Computed values

r²SCAN+U+rVV10 gives KTiSn2Cl8 (space group P2/m) a Ti quadrupolar coupling magnitude of 41.4 MHz, a Ti NQR frequency ν_NQR (highest line) of 8.88 MHz, an electric field gradient Vzz at Sn of 4.68 ×10²¹ V/m² and an EFG asymmetry parameter η at the Sn site of 0.83.
r²SCAN+U gives MnAg₂LiCl₆ (space group P1, #1) a Mn quadrupolar coupling magnitude of 26.2 MHz and a Mn NQR frequency ν_NQR (highest line) of 7.63 MHz.
r²SCAN+U predicts that Cu₂Sr₂TeO₆Br₂ (space group P2₁/c, #14) has a Br quadrupolar coupling magnitude of 36.0 MHz and a Br NQR frequency ν_NQR (highest line) of 19.2 MHz.
DFT (r2SCAN) gives La₂N₂Se (space group C2/c, #15) a N quadrupolar coupling magnitude of 2.53 MHz, a N NQR frequency ν_NQR (highest line) of 2.04 MHz, an electric field gradient Vzz at Se of -3.27 ×10²¹ V/m² and an EFG asymmetry parameter η at the Se site of 0.31.
DFT (r2SCAN) gives AlGaTeO₆ (space group P4₂nm, #102) an Al quadrupolar coupling magnitude of 2.45 MHz, an Al NQR frequency ν_NQR (highest line) of 0.736 MHz, an electric field gradient Vzz at Te of 4.04 ×10²¹ V/m² and an EFG asymmetry parameter η at the Te site of 0.86.
r²SCAN+rVV10 predicts that C₂₂H₃₄Al₂N₂ (space group P-1, #2) has an Al quadrupolar coupling magnitude of 22.3 MHz and an Al NQR frequency ν_NQR (highest line) of 6.69 MHz.
r²SCAN+rVV10 predicts that Zn₂CaSb₂ (space group P-3m1, #164) has a Zn quadrupolar coupling magnitude of 2.89 MHz, a Zn NQR frequency ν_NQR (highest line) of 0.866 MHz, an electric field gradient Vzz at Sb of -2.79 ×10²¹ V/m², an EFG asymmetry parameter η at the Sb site of 0.00, a Sb quadrupolar coupling magnitude of 36.6 MHz and a Sb NQR frequency ν_NQR (highest line) of 11.0 MHz.
r²SCAN+rVV10 predicts that MgGa₂S₄ (magnesium gallium sulfide) (space group R-3m, #166) has a Ga quadrupolar coupling magnitude of 29.3 MHz and a Ga NQR frequency ν_NQR (highest line) of 14.7 MHz.
DFT (r2SCAN) gives ScZrSnC (space group P-3m1) a Zr quadrupolar coupling magnitude of 11.8 MHz, a Zr NQR frequency ν_NQR (highest line) of 3.55 MHz, an electric field gradient Vzz at Sn of -34.0 ×10²¹ V/m² and an EFG asymmetry parameter η at the Sn site of 0.00.
DFT (r2SCAN) gives AlAsTe (space group Pca21) an As quadrupolar coupling magnitude of 219 MHz, an As NQR frequency ν_NQR (highest line) of 109 MHz, an electric field gradient Vzz at Te of 42.9 ×10²¹ V/m² and an EFG asymmetry parameter η at the Te site of 0.02.
r²SCAN+U gives calcite-type VBO3 (space group R-3c) a B quadrupolar coupling magnitude of 2.81 MHz, a B NQR frequency ν_NQR (highest line) of 1.41 MHz, an electric field gradient Vzz at O of -6.57 ×10²¹ V/m², an EFG asymmetry parameter η at the O site of 0.51, an O quadrupolar coupling magnitude of 4.07 MHz and an O NQR frequency ν_NQR (highest line) of 1.17 MHz.
DFT (r2SCAN) gives Ca₂BaGe₄ (space group Immm, #71) a Ca quadrupolar coupling magnitude of 0.212 MHz and a Ca NQR frequency ν_NQR (highest line) of 0.041 MHz.
r²SCAN+U+rVV10 gives CrScCl₆ (space group C2, #5) a Cr quadrupolar coupling magnitude of 1.01 MHz and a Cr NQR frequency ν_NQR (highest line) of 0.526 MHz.
r²SCAN+rVV10 gives ordered InSb₀.₇₅As₀.₂₅ (space group P-43m, #215) a Sb quadrupolar coupling magnitude of 45.5 MHz, a Sb NQR frequency ν_NQR (highest line) of 13.6 MHz and an electric field gradient Vzz at As of 0.00 ×10²¹ V/m².
DFT (r2SCAN) predicts that AlMn₄Zr (space group F-43m, #216) has a Mn quadrupolar coupling magnitude of 29.7 MHz, a Mn NQR frequency ν_NQR (highest line) of 8.16 MHz, an electric field gradient Vzz at Al of -0.37 ×10²¹ V/m², an EFG asymmetry parameter η at the Al site of 0.00, an Al quadrupolar coupling magnitude of 1.31 MHz and an Al NQR frequency ν_NQR (highest line) of 0.393 MHz.
DFT (r2SCAN) predicts that PtSbS (space group P2₁3, #198) has a S quadrupolar coupling magnitude of 3.57 MHz and a S NQR frequency ν_NQR (highest line) of 1.79 MHz.
DFT (r2SCAN) gives TiCo6Si6 (space group P6/mmm) a Co quadrupolar coupling magnitude of 29.1 MHz and a Co NQR frequency ν_NQR (highest line) of 5.80 MHz.
r²SCAN+U predicts that MnO₅S (space group C2/c, #15) has a S quadrupolar coupling magnitude of 1.78 MHz and a S NQR frequency ν_NQR (highest line) of 0.896 MHz.
r²SCAN+rVV10 predicts that ZnCeRbS₃ (space group Cmcm, #63) has a Zn quadrupolar coupling magnitude of 15.2 MHz and a Zn NQR frequency ν_NQR (highest line) of 4.57 MHz.
r²SCAN+U predicts that NiBa₂O₄ (space group I4/mmm, #139) has a Ni quadrupolar coupling magnitude of 16.7 MHz and a Ni NQR frequency ν_NQR (highest line) of 8.37 MHz.
DFT (r2SCAN) predicts that PdTi₂Hf (space group P4mm, #99) has a Pd quadrupolar coupling magnitude of 120 MHz and a Pd NQR frequency ν_NQR (highest line) of 36.1 MHz.
DFT (r2SCAN) predicts that Zn₂Ni₅Sb (space group I4/mmm, #139) has a Sb quadrupolar coupling magnitude of 15.9 MHz and a Sb NQR frequency ν_NQR (highest line) of 4.77 MHz.
DFT (r2SCAN) predicts that ZnCoSc (space group Pnma, #62) has a Co quadrupolar coupling magnitude of 41.9 MHz, a Co NQR frequency ν_NQR (highest line) of 8.92 MHz, an electric field gradient Vzz at Zn of -4.31 ×10²¹ V/m², an EFG asymmetry parameter η at the Zn site of 0.07, a Zn quadrupolar coupling magnitude of 12.7 MHz and a Zn NQR frequency ν_NQR (highest line) of 3.81 MHz.
r²SCAN+rVV10 predicts that C₂HCuN₄O₂ (space group P2₁2₁2₁, #19) has a H quadrupolar coupling magnitude of 0.200 MHz and a H NQR frequency ν_NQR (highest line) of 0.154 MHz.